{"compound": "pristine Cu(111)", "system": "H2 adsorbed on a full inhibitor layer of HCOOH (bound by HCOOH → CHO2* + ½ H2; 6.7 per nm²), in-plane cell area 1.48 nm²", "method": "transition-state theory on optB88-vdW//r²SCAN+rVV10", "remark": "r2SCAN+rVV10 missed its lab check on layers' densities and losses", "log10(k_des/s⁻¹) for molecular desorption at 450 °C": 13.1}
{"compound": "pristine W(110)", "system": "HfCl4 adsorbed on a full inhibitor layer of trimethylamine (bound by NMe3 → C3H8N* + ½ H2; 3.4 per nm²), in-plane cell area 1.48 nm²", "method": "transition-state theory on rev-vdW-DF2//r²SCAN+rVV10", "remark": "not checked against measurements; it binds more strongly between the inhibitors; rates may be too high at low temperature; with estimated vibrations", "log10(k_des/s⁻¹) for molecular desorption at 150 °C": 12.9}
{"compound": "α-cristobalite SiO2(101) with a surface Si-H density of 4.9 nm⁻²", "system": "(dimethylamino)trimethylsilane adsorbed, in-plane cell area 1.63 nm²", "method": "transition-state theory on HSE06-D3(BJ)//r²SCAN+rVV10", "remark": "not checked against measurements", "log10(k_des/s⁻¹) for molecular desorption at 150 °C": 12.0, "log10(k_des/s⁻¹) for molecular desorption at 250 °C": 13.0}
{"compound": "a-HfO2 substrate with 6.7 OH per nm² after the Ru(DMBD)(CO)3 precursor has reacted to give surface-bound Ru(DMBD)(CO)2 and free CO", "system": "H2 adsorbed, in-plane cell area 1.19 nm²", "method": "transition-state theory on HSE06-D3(BJ)//r²SCAN+rVV10", "remark": "not checked against measurements; one patch of a glass that a learned potential made; the precursor's own reaction is doubtful", "log10(k_des/s⁻¹) for molecular desorption at 150 °C": 12.9, "log10(k_des/s⁻¹) for molecular desorption at 250 °C": 12.9, "log10(k_des/s⁻¹) for molecular desorption at 350 °C": 12.9, "log10(k_des/s⁻¹) for molecular desorption at 450 °C": 12.9}
{"compound": "hydrogen-passivated Si0.5Ge0.5(100)-(2×1) surface with a single H on every dimer atom", "system": "tricarbonyl(trimethylenemethane)ruthenium adsorbed, in-plane cell area 1.22 nm²", "method": "transition-state theory on HSE06-D3(BJ)//r²SCAN+rVV10", "remark": "not checked against measurements; one random arrangement of the alloy", "log10(k_des/s⁻¹) for molecular desorption at 150 °C": 11.6, "log10(k_des/s⁻¹) for molecular desorption at 250 °C": 12.6}
{"compound": "H-terminated Si(110) (one H per top-layer Si atom)", "system": "MoO2Cl2 adsorbed, in-plane cell area 1.25 nm²", "method": "transition-state theory on optB88-vdW//r²SCAN+rVV10", "remark": "not checked against measurements", "log10(k_des/s⁻¹) for molecular desorption at 150 °C": 12.3}
{"compound": "pristine Mo(110)", "system": "bis(tert-butylimido)bis(dimethylamido)molybdenum adsorbed on a full inhibitor layer of butanethiol (bound by BuSH → C4H9S* + ½ H2; 5.9 per nm²), less one molecule per cell,, in-plane cell area 1.54 nm²", "method": "transition-state theory on optB88-vdW//r²SCAN+rVV10", "remark": "not checked against measurements; its electronic state is in doubt; with estimated vibrations", "log10(k_des/s⁻¹) for molecular desorption at 150 °C": 8.7, "log10(k_des/s⁻¹) for molecular desorption at 250 °C": 10.9, "log10(k_des/s⁻¹) for molecular desorption at 350 °C": 12.3}
{"compound": "pristine Ru(0001)", "system": "H2O adsorbed on a full inhibitor layer of (dimethylamino)trimethylsilane (bound by SiMe3(NMe2) → SiC5H14N* + ½ H2; 1.9 per nm²), in-plane cell area 1.57 nm²", "method": "transition-state theory on rev-vdW-DF2//r²SCAN+rVV10", "remark": "r2SCAN+rVV10 missed its lab check on layers' densities and losses", "log10(k_des/s⁻¹) for molecular desorption at 150 °C": 12.4}
{"compound": "AlN(0001), with NH2 on three in four of the top Al atoms and NH3 on the rest, carrying the product of N-H* + MoOCl4 → N-MoOCl3* + HCl", "system": "H2 adsorbed, 1.00 nm² cell", "method": "transition-state theory on HSE06-D3(BJ)//r²SCAN+rVV10", "remark": "not checked against measurements; the polar slab has an unscreened field; the precursor's own reaction is doubtful; the reference surface relaxed to a lower form", "log10(k_des/s⁻¹) for molecular desorption at 150 °C": 12.5, "log10(k_des/s⁻¹) for molecular desorption at 250 °C": 12.6, "log10(k_des/s⁻¹) for molecular desorption at 350 °C": 12.5, "log10(k_des/s⁻¹) for molecular desorption at 450 °C": 12.5}
{"compound": "amorphous Al2O3 with 7.2 OH/nm²", "system": "dicarbonyl(methylcyclopentadienyl)(nitrosyl)molybdenum adsorbed on a full inhibitor layer of aniline (bound by aniline + OH* → C6H6N* + H2O; 4.5 per nm²), in-plane cell area 1.11 nm²", "method": "transition-state theory on ωB97M-V//r²SCAN+rVV10", "remark": "not checked against measurements; one patch of a glass that a learned potential made; the slab has a lower form; with estimated vibrations", "log10(k_des/s⁻¹) for molecular desorption at 150 °C": 11.2, "log10(k_des/s⁻¹) for molecular desorption at 250 °C": 12.5}
{"compound": "amorphous WO3 surface bearing 4.1 OH groups per square nanometer, a model of the native oxide on W metal", "system": "Mo(CO)6 adsorbed, in-plane cell area 1.46 nm²", "method": "transition-state theory on rev-vdW-DF2//r²SCAN+rVV10", "remark": "not checked against measurements; one patch of a glass that a learned potential made", "log10(k_des/s⁻¹) for molecular desorption at 150 °C": 12.5}
{"compound": "a-Si3N4 with 4.3 NH2/nm² and 4.3 NH/nm²", "system": "bis(2,4-dimethylpentadienyl)ruthenium adsorbed on a full inhibitor layer of acetylacetone (enol) (bound by Hacac + NH2* → C5H7O2* + NH3; 3.4 per nm²), in-plane cell area 1.16 nm²", "method": "transition-state theory on ωB97M-V//r²SCAN+rVV10", "remark": "not checked against measurements; one patch of a glass that a learned potential made; the slab has a lower form; with estimated vibrations", "log10(k_des/s⁻¹) for molecular desorption at 150 °C": 10.8, "log10(k_des/s⁻¹) for molecular desorption at 250 °C": 12.3}